Calculated properties

1. wurtzite ZnO with Se on 4.17% of the anion sites, stress-free, Zn48O46Se2 cell, single domain: HSE (remark: the same calculation in r2SCAN+rVV10 missed its lab check) piezoelectric charge constant d33 9.5 pm/V, piezoelectric charge constant d31 -4.6 pm/V, piezoelectric charge constant d15 -10.0 pm/V, d33,f (clamped film, along c) 5.26 pm/V
2. B-doped wurtzite AlN with B on 20.8% of cation sites, zero stress, one Al38B10N48 special quasirandom structure (SQS), single-domain: HSE (remark: the same calculation in r2SCAN+rVV10 missed its lab check) piezoelectric charge constant d33 3.6 pm/V, piezoelectric charge constant d31 -1.5 pm/V, piezoelectric charge constant d15 -1.2 pm/V, d33,f (clamped film, along c) 2.75 pm/V